{"compound": "CH2CH2OH on acac-precovered Mo(110) (2.3 acac/nm²)", "system": "1.75 nm² cell, acac: acetylacetonate", "method": "RPBE//rev-vdW-DF2", "remark": "the same calculation in rev-vdW-DF2 missed its lab check on clean surfaces; the layer has a lower arrangement that the search missed", "formation energy (against CH4(g), H2O(g) and H2(g)) [eV]": 2.88}
{"compound": "CH(SiI)CHCHCHCH ring adsorbed on Co/Si-terminated CoSi2(110)", "method": "RPBE//rev-vdW-DF2", "remark": "the same calculation in rev-vdW-DF2 missed its lab check", "formation energy (against HI(g), SiH4(g), CH4(g) and H2(g)) [eV]": 5.78}
{"compound": "near-interface indium vacancy in the Al2O3/As-terminated In0.5Ga0.5As(001) stack", "system": "8.4 Å into the In0.5Ga0.5As from interface 2, the lower As-terminated (001) face of In0.5Ga0.5As against Al2O3, at a site bonded to 4 As, Fermi level at the VBM of In0.5Ga0.5As, against tetragonal In", "method": "HISS", "remark": "one site in one model; the defect moves or rebonds away from this site; not converged with the cell's size; a hybrid's energy for a metal is a doubtful reference; not checked against measurements", "formation energy (charge +1) [eV]": 3.31}
{"compound": "oxygen interstitial near the heterointerface of an amorphous Al2O3 film on amorphous In3GaZn2O8", "system": "2.5 Å into the amorphous In3GaZn2O8 from interface 2, bonded to 1 Ga + 2 In + 1 Zn at charge +1, bonded to 3 In + 1 Zn at charge -2, Fermi level at the VBM of amorphous In3GaZn2O8, against O2 molecules", "method": "HSE06", "remark": "one site in one model; not converged with the cell's size; not checked against measurements", "formation energy (charge -1) [eV]": 3.63}
{"compound": "Zr(CH3)Cl3 on Al-terminated ZrAl3(110) with the ZrAl₃-type (D0₂₃) structure", "method": "RPBE//rev-vdW-DF2", "remark": "the same calculation in rev-vdW-DF2 missed its lab check", "formation energy (against Zr(s), CH4(g), HCl(g) and H2(g)) [eV]": -4.48}
{"compound": "H interstitial near the Si3N4/GaN(1-100) interface", "system": "2.2 Å into the GaN from interface 2, bonded to 1 N at charge +1, bonded to 3 Ga at charge -1, Fermi level at the VBM of GaN, against H2 molecules", "method": "HISS", "remark": "one site in one model; not checked against measurements", "formation energy (charge -1) [eV]": 5.25}
{"compound": "SiH2CH3 adsorbed on silicon-terminated IrSi(011) (lattice axes b < a < c) with a precoverage of 5.1 F per nm²", "system": "1.57 nm² cell", "method": "optB88-vdW//rev-vdW-DF2", "remark": "the same calculation in rev-vdW-DF2 missed its lab check on clean surfaces", "formation energy (against CH4(g), SiH4(g) and H2(g)) [eV]": -1.43, "change in adsorption energy from the clean surface (positive if weaker) [eV]": -0.24}
{"compound": "HCO on acac-precovered Ir(211) (1.6 acac/nm²)", "system": "1.82 nm² cell, acac: acetylacetonate", "method": "optB88-vdW//rev-vdW-DF2", "remark": "the same calculation in rev-vdW-DF2 missed its lab check on clean surfaces; the layer has a lower arrangement that the search missed; the search may have missed a lower arrangement of the layer", "formation energy (against CH4(g), H2O(g) and H2(g)) [eV]": 0.64}
{"compound": "a-InGaZnO4 (cooled at 270 K/ps) with interstitial O", "system": "at a site where it rests at charge 0 as a peroxide ion, with O bonded to Zn at 2.00 Å, In at 2.09 Å, and O bonded to In at 2.12 Å, Zn at 2.27 Å, Zn at 2.32 Å, Fermi level at the conduction band minimum, against ½O2", "method": "DD-PBE0", "remark": "a learned potential made the glass; not checked against measurements, and a related check on crystals missed; one site in one model; includes a lasting rearrangement of the glass", "formation energy (charge -2) [eV]": -2.62}
{"compound": "CNH2 adsorbed on Pt(111)", "method": "optB88-vdW//rev-vdW-DF2", "remark": "the same calculation in rev-vdW-DF2 missed its lab check", "formation energy (against CH4(g), NH3(g) and H2(g)) [eV]": 0.59}
{"compound": "Si on Hf's site near the interface of HfO2 on Si(001)", "system": "2.9 Å into the amorphous HfO2 from interface 2, the lower (001) face of Si against HfO2, at a site bonded to 6 O, Fermi level at the VBM of Si, against Si and hcp Hf", "method": "r2SCAN", "remark": "one site in one model; includes a wider rearrangement of the stack; not converged with the cell's size; not checked against measurements", "formation energy (charge 0) [eV]": 2.11}
{"compound": "V_P near the interface of an Al2O3 layer on the In-terminated InP(001) surface", "system": "1.9 Å into the InP from interface 2, the lower cation-terminated (001) face of InP against Al2O3, at a site bonded to 4 In, Fermi level at the VBM of InP, against black P", "method": "r2SCAN", "remark": "one site in one model; not checked against measurements", "formation energy (charge -1) [eV]": 3.46, "formation energy (charge -2) [eV]": 4.89, "formation energy (charge -3) [eV]": 6.36}
{"compound": "SiIOCH3 adsorbed on Si-terminated ZrSi2(021) (axes c < a < b)", "method": "rev-vdW-DF2", "remark": "this method missed its lab check", "formation energy (against CH4(g), H2O(g), SiH4(g), HI(g) and H2(g)) [eV]": -1.51}
{"compound": "substitutional Ga on the Si site near the interface of Si3N4 on the polar faces of Al0.25Ga0.75N", "system": "3.7 Å into the amorphous Si3N4 from interface 2, the N face, (000-1), of Al0.25Ga0.75N against Si3N4, at a site bonded to 4 N, Fermi level at the VBM of Al0.25Ga0.75N, against α-Ga and Si", "method": "HSE06", "remark": "one site in one model; a hybrid's energy for a metal is a doubtful reference; not checked against measurements", "formation energy (charge -1) [eV]": 3.01}
{"compound": "SiH3SiH2SiH2 adsorbed at Co/Si-terminated CoSi(100) with 3.2 nm⁻² of pre-adsorbed Me-amd", "system": "1.56 nm² cell, Me-amd: N,N'-dimethylacetamidinate", "method": "RPBE//rev-vdW-DF2", "remark": "the same calculation in rev-vdW-DF2 missed its lab check on clean surfaces; the layer has a lower arrangement that the search missed", "formation energy (against SiH4(g) and H2(g)) [eV]": 1.15}
{"compound": "V_O defect in the interface region of HfO2 on GaAs(110)", "system": "0.8 Å into the amorphous HfO2 from interface 1, the upper (110) face of GaAs against HfO2, at a site bonded to 1 Ga + 2 Hf, Fermi level at the VBM of GaAs, against O2 molecules", "method": "HISS", "remark": "one site in one model; not checked against measurements", "formation energy (charge +1) [eV]": 5.50, "formation energy (charge 0) [eV]": 5.38}